DFT results

* K2LuGaO4 (P2/m): optB88-vdW formation energy from the elements -2.58 eV/atom
* Sn2Si5Ge (Pm, #6): HSE06 formation energy from the elements 0.11 eV/atom
* Al4Si (aluminum silicide) (I4/m, #87): RPA@r2SCAN formation energy from the elements 0.12 eV/atom
* SrCaPt2Ga intermetallic (Imm2, #44), ε_biax = -1.5% in the (010) plane: PBEsol cell volume per atom 21.4 A^3/atom
* SrZn2Al2 intermetallic (I4/mmm, #139): WC calculated VBM–CBM gap 0.00 eV
* V2Ag intermetallic (Fmmm, #69): LDA DOS near EF (about ±0.2 eV) 0.905 states/eV per atom, Fermi velocity averaged over the Fermi surface 2.838 10⁵ m/s
* AlPbP (aluminum lead phosphide) (P3m1, #156): r2SCAN DOS near EF (about ±0.2 eV) 0.423 states/eV per atom
* Al4BNP4 (R3m, #160): r2SCAN (remark: without LO-TO splitting) ω_max(Γ) 721 cm^-1
* Mg3CdSTe3 (R3m, #160): HSE06 calculated VBM–CBM gap 2.47 eV
* MnGa2S4 (I-4): PBEsol+DMFT largest paramagnetic-state d-shell local moment at long times 4.784 Bohr magnetons, max. instantaneous d moment 4.807 Bohr magnetons
* FeBi2 intermetallic (I4/mcm, #140): r2SCAN cell volume per atom 23.5 A^3/atom
* In3BN3P (P3m1, #156), biaxially strained by +2% in the (11-20) plane, cell otherwise fixed: r2SCAN lowest optical phonon frequency at Γ (imaginary shown as negative) 61.68 cm^-1
* TiRu2IrAl2 intermetallic (Cmmm, #65): r2SCAN cell volume per atom 13.7 A^3/atom
* NbVMo4 (Cmmm): PBEsol room-temperature resistivity 5.6 μΩ cm
* InRh2NiC (indium rhodium nickel carbide) (P4/mmm, #123), lattice parameters set to MgRh2NiC values: SCAN+rVV10 magnetization M 0.00 μ_B/atom
* MgCd4S5 (magnesium cadmium sulfide) (R3m, #160): HSE06 cell volume per atom 24.9 A^3/atom